Computed values

Task: estimate the r2SCAN meta-GGA result for CuSiSr [P63/mmc, #194] (remark: metallic, and in good metals electrons carry most of the heat).
Answer: electronic thermal conductivity by Wiedemann Franz at 300 K 34 W/(m K), bulk over shear modulus 2.15, longitudinal sound speed 4.83 km/s, transverse sound speed 2.59 km/s, mean sound speed 2.89 km/s, Debye temperature 304 K and minimum lattice thermal conductivity 0.70 W/(m K)

Q: What does r²SCAN+rVV10 give for Ag2Cl6CuPd [P1, #1]?
A: The calculated least direct gap is 0.57 eV.

Q: What does r2SCAN meta-GGA give for GaHf2Ni2 [P4/mbm, #127]?
A: The electrons per atom (filled shells, Ga 4p) is 2.5 and the band centre from the Fermi level (filled shells, Ga 4p) is -2.98 eV.

Task: estimate the r2SCAN meta-GGA result for As2BrGd5O10 [C2/m, #12].
Answer: electron density of states mass 2.1 m_e, effective density of conduction states at 300 K 7.6e+19 per cm³, distance to the next conduction band of its spin 0.05 eV, hole mass 7.2 m_e, hole density of states mass 11 m_e and effective density of valence states at 300 K 9.7e+20 per cm³

Q: What does r2SCAN meta-GGA give for BiSe2Ti [P2/c, #13]?
A: The plasma frequency is 3.88 eV, the rms Fermi velocity is 5.31 ×10⁵ m/s, the resistivity times mean free path is 20.0 ×10⁻¹⁶ Ω m², the lowest plasma frequency is 3.10 eV, the highest plasma frequency is 4.27 eV and the resistivity times mean free path along best axis is 16.1 ×10⁻¹⁶ Ω m².

Task: estimate the r²SCAN shifted to the HSE06 gap + SOC result for AlBi3O11Sb2 [Pc, #7].
Answer: refractive index at long wavelengths 2.23, electronic permittivity 4.98, refractive index at 589 nm 2.31, birefringence at long wavelengths 0.011, birefringence at 589 nm 0.014 and Abbe number 23

Task: estimate the r2SCAN meta-GGA result for IrSrZn3 [P4/nmm, #129].
Answer: formation energy -0.38 eV/atom

Q: What does r2SCAN meta-GGA give for AgSn3Sr2Zn4 [P-4m2, #115]?
A: The plasma frequency is 4.25 eV, the rms Fermi velocity is 7.59 ×10⁵ m/s, the resistivity times mean free path is 21.6 ×10⁻¹⁶ Ω m², the lowest plasma frequency is 2.85 eV, the highest plasma frequency is 4.80 eV and the resistivity times mean free path along best axis is 16.8 ×10⁻¹⁶ Ω m².

Task: estimate the r²SCAN+U result for Mo4O11 [Cc].
Answer: formation energy -1.93 eV/atom
Experiment gives Mo4O11 (phase not stated) a formation enthalpy of -2807 kJ/mol.

Task: estimate the r²SCAN+U result for Li4Ni3O16Sn2Ti3 [P1, #1].
Answer: electrons per atom (filled shells, Sn 5p) 0.9, band centre from the valence band top (filled shells, Sn 5p) -4.58 eV, electrons per atom (filled shells, O 2p) 5.0 and band centre from the valence band top (filled shells, O 2p) -3.06 eV

Task: estimate the HSE06 hybrid DFT result for Cm(CN2)Cl [P21/m, #11].
Answer: calculated band gap 4.68 eV

Q: What does r²SCAN+rVV10 give for IIn2LiS3 [Cm, #8]?
A: The band centre from the valence band top (filled shells, I 5p) is -1.70 eV.

Task: estimate the r²SCAN+rVV10 result for BiClMnSe2 [C2/m, #12].
Answer: electron density of states mass 0.43 m_e, effective density of conduction states at 300 K 7.1e+18 per cm³, distance to the next conduction band of its spin 0.43 eV, hole mass 0.70 m_e, hole density of states mass 1.8 m_e and effective density of valence states at 300 K 5.9e+19 per cm³

Task: estimate the r2SCAN meta-GGA result for Y2Co2Si2C [C2/m].
Answer: elastic constant (C46) 7.0 GPa

Task: estimate the r2SCAN meta-GGA result for Pd6Si [Cmcm, #63].
Answer: resistivity times mean free path along worst axis 22.1 ×10⁻¹⁶ Ω m²

Q: What does r2SCAN meta-GGA give for MnNa2O6Tl2 [C2/m, #12]?
A: The formation energy is -1.38 eV/atom.